When BaMn2SbAs (space group I4mm) is calculated with PET-OMat-S (machine-learned potential) (remark: not the ground state), the E_f is -0.4 eV atom⁻¹.
In the lab, InSe (rhombohedral, R3m) shows a formation enthalpy of -118 kJ/mol (298 K). We ran r²SCAN+D4 on epsilon-InSe and found that its E_f is -0.7 eV atom⁻¹.
We ran HSE06 on MgHg3Te4 (space group P3m1) and found that its E_f is -0.5 eV atom⁻¹.
When V6AlSn (space group Pm-3) is calculated with WC (remark: doubtful: it includes the strain energy of another functional's geometry), the E_f is -0.1 eV atom⁻¹.
When BeCd3Se4 (space group I-42m) is calculated with PET-MAD-S 1.6 (machine-learned potential), the E_f is -0.8 eV atom⁻¹.
We ran PBEsol on CaMg2Te3 (space group P-3m1) and found that its E_f is -1.1 eV atom⁻¹.
We ran WC on SrSnO3 (space group R-3) (remark: doubtful: it includes the strain energy of another functional's geometry) and found that its E_f is -2.4 eV atom⁻¹.
We ran SevenNet-0 (machine-learned potential) on Hg2Be4S3Se3 (space group P3m1) and found that its E_f is -0.5 eV atom⁻¹.